When NbRu₂Mo [P4mm] is calculated with PBE, the density of states within about 0.2 eV of the Fermi level is 1.165 states/eV per atom and the mean Fermi velocity is 2.775 10⁵ m/s.

We ran PBEsol on Ta2Ru3Co3 [Pmmm] and found that its density of states within about 0.2 eV of the Fermi level is 1.101 states/eV per atom.

We ran r²SCAN on CoPtAl₂ [P2/m] and found that its density of states within about 0.4 eV of the Fermi level is 0.386 states/eV per atom.

We ran r²SCAN on ordered CdTe₀.₇₅S₀.₂₅ [Cm] and found that its calculated band gap is 0.82 eV.

When Nowotny–Juza LiMgAs (uniaxial strain ∥ [001]: +0.75%) is calculated with PBE, the lowest optical phonon at the zone centre (negative if imaginary) is 238.3 cm⁻¹, the mean electronic relative permittivity is 7.957 and the long-wavelength refractive index (mean over directions) is 2.821.

We ran PBE on InAl₂P₃ [P3m1] (uniaxial strain ∥ [1-100]: +1%) and found that its volume is 22.7 Å³/atom.

When Fe₇CoNi₆ [P4/mmm] is calculated with r²SCAN, the density of states within about 0.4 eV of the Fermi level is 0.616 states/eV per atom, the spin polarisation near the Fermi level is -58.89 % and the largest spin moment on one atom is 2.861 μB.

We ran PBE on ordered Na₀.₅Li₀.₅TaO₃ [R3] and found that its hole mass (harmonic mean over directions) is 2.671 m_e.

We ran SevenNet-l3i5 (machine-learned potential) on Fe₂Co₂Ni [R3m] and found that its volume is 11.2 Å³/atom.

We ran PBE on CoPtTe₂ [P-3m1] and found that its density of states within about 0.2 eV of the Fermi level is 0.758 states/eV per atom and its mean Fermi velocity is 4.047 10⁵ m/s.

When an isolated sheet of ordered InTa₀.₅Nb₀.₅P₂Br₂ is calculated with LDA (remark: doubtful), the ionization energy is 6.11 eV.

We ran PBE on LiRu₃Si₂ [P6/mmm] and found that its density of states within about 0.2 eV of the Fermi level is 1.047 states/eV per atom, its spin polarisation near the Fermi level is 4.91 % and its largest spin moment on one atom is 0.361 μB.